1. Ni₆HfGe₃Si₃ (P6̄m2), under biaxial strain of -2.25% in the (0001) plane, other dimensions fixed: GGA-PBEsol average nearest-neighbor distance ⟨d_NN⟩ 2.387 Å, minimum first-shell coordination distance d_min of Si 2.349 Å, maximum distance from Si to its first-shell neighbors 2.622 Å
2. GaIn₅P₂Sb₄ (Cm): PET-MAD-S 1.6+D3(BJ) (machine-learned potential) lowest zone-centre optic mode frequency (negative when imaginary) 31.81 cm^-1
3. In₂CaSi₂ (P4mm): PET-OMat-S (machine-learned potential) ΔH_f 0.06 eV per atom
4. Bi2Se3, sheet: DFT-LDA ΔH_f -0.27 eV per atom
5. ordered In₀.₂₅Ga₀.₇₅P₀.₇₅Sb₀.₂₅ (Pmm2), ε_[100] = +2.4%, uniaxial: GFN1-xTB (tight binding) strain energy 3.625 meV atom⁻¹, uniaxial stress σ (positive in tension) 1.965 GPa
6. ordered Ta₀.₅Nb₀.₅Co₃ (Fm3̄m): MACE-MPA-0 (machine-learned potential) Voigt–Reuss–Hill shear modulus 112.8 GPa, VRH Young's modulus 292.2 GPa, elastic stiffness c11 340.9 GPa, elastic stiffness c12 186.8 GPa, elastic stiffness c44 145.6 GPa, ν (Hill average) 0.295
7. AlNiY₂O₆ (R3̄), ε_biax = +2% in the (0001) plane: GGA-PBEsol density of states within about 0.2 eV of the Fermi energy 0.343 states/eV per atom, spin polarisation of the electronic states near the Fermi level 100 %, maximum atom-resolved spin moment 0.752 μB, strain energy 9.975 meV atom⁻¹, direction-averaged in-plane stress σ_ip (positive for tension) 7.958 GPa
8. In2SiGeO7 (Cm), on the lattice of Y2SiGeO7: mBJ (remark: doubtful) hole eff. mass (directional harmonic avg.) 3.699 m_0
9. ordered Sn₀.₃₇₅Si₀.₆₂₅ (P4̄3m), cell parameters taken from Si₅Ge₃: B3LYP calculated direct band gap 1.555 eV
10. ordered In₀.₇₅Ga₀.₂₅P₀.₅As₀.₅ (Amm2): GGA-PBEsol maximum distance from P to its first-shell neighbors 2.553 Å
11. Ru₈Nb₄TaTi₃ (P4mm), pressure: 16 GPa: r2SCAN meta-GGA density of states within about 0.4 eV of the Fermi energy 0.687 states/eV per atom
12. Li5PS4Cl2 (Amm2): TPSS hole eff. mass (directional harmonic avg.) 1.455 m_0
13. PtNiGeSi (Pmn21): PET-OMat-S (machine-learned potential) V/N 14.6 Å3/atom
14. BaMnO3 (P63cm), +0.5% uniaxial strain along [0001]: GGA-PBEsol magnetization M 0.60 μ_B/atom
15. ordered Sr₀.₅Ca₀.₅PbO₃ (P4/mmm): DFT-LDA (remark: doubtful) density of states within about 0.2 eV of the Fermi energy 0.098 states/eV per atom
16. thorium ditelluride (Pnma): GGA-PBEsol lowest zone-centre optic mode frequency (negative when imaginary) 39.91 cm^-1
17. cubic SrSnO3 (Pm-3m), +1% uniaxial strain along [001]: GGA-PBE density ρ 6.040 g/cc, average nearest-neighbor distance ⟨d_NN⟩ 2.227 Å, minimum first-shell coordination distance d_min of Sn 2.052 Å, maximum distance from Sn to its first-shell neighbors 2.076 Å, mean strain normal to the load axis -0.210 % [measured: unstrained SrSnO3 (perovskite, Pnma): density = 6.434 g/cm³ (from unit-cell volume)]
18. Pt4SiGe (P-6m2): GGA-PBE (remark: doubtful: it includes the strain energy of another functional's geometry) ΔH_f -0.26 eV per atom
19. Ge₂BiInTe₅ (R3m), pressure: 3 GPa: rev-vdW-DF2 V/N 28.5 Å3/atom
20. ordered Cd₀.₅Hg₀.₅S₀.₈₇₅Se₀.₁₂₅ (Pm), ε_biax = +1% in the (001) plane: Stillinger-Weber (force field) V/N 25.6 Å3/atom
21. ordered Cd₀.₅Zn₀.₅Se₀.₅Te₀.₅ (R3m): GGA-PBE (remark: without LO-TO splitting) ω_max(Γ) 172 cm^-1
22. MnBr2 (C2/m): GGA-PBE maximum atom-resolved spin moment 4.306 μB [measured: MnBr2 (CdI2 type, P-3m1): ordered moment = 5 μB (for Mn)]
23. Ga₃BAs₄ (P4̄3m): RPBE bulk modulus 67 GPa
24. Ca2HfZrO6 (I4/m): GGA-PBEsol electron band mass 0.85 m_0
25. Ga₉ScLu₂ (P3̄m1): GGA-PBE density ρ 7.679 g/cc, average nearest-neighbor distance ⟨d_NN⟩ 2.939 Å, cell parameter a 5.914 Å, length of lattice vector c 7.299 Å, mean bond length between the Ga site and its 12 nearest neighbours 2.965 Å
26. AlB₃N₂P₂ (P3m1): GGA-PBEsol V/N 9.9 Å3/atom
27. GaAuZnO₄ (R3m): GGA-PBEsol V/N 11.7 Å3/atom
28. ordered Sn₀.₅Ge₀.₅Se₀.₅Te₀.₅ (R3m), ε_[0001] = +1%, uniaxial: HSE06@PBE calculated direct band gap 0.680 eV
29. Co₃Ti₃SiGe₂ (P6̄): GGA-PBE density of states within about 0.4 eV of the Fermi energy 0.772 states/eV per atom, spin polarisation of the electronic states near the Fermi level 3.06 %, maximum atom-resolved spin moment 0.180 μB
30. Co3S4 (Fd-3m), -0.8% uniaxial strain along [001]: GGA-PBE density ρ 5.071 g/cc, average nearest-neighbor distance ⟨d_NN⟩ 2.161 Å, minimum first-shell coordination distance d_min of Co 2.125 Å, maximum distance from Co to its first-shell neighbors 2.257 Å, mean strain normal to the load axis 0.274 % [measured: unstrained Co3S4 (linnaeite, Fd-3m): density = 4.877 g/cm³ (298 K, X-ray cell volume)]
31. AgYTe₂ (P4̄2₁m): GGA-PBEsol (remark: without LO-TO splitting) ω_max(Γ) 177 cm^-1
32. CrTa₂C₂ (R3̄m), spin-restricted: GGA-PBE calculated VBM–CBM gap 0.00 eV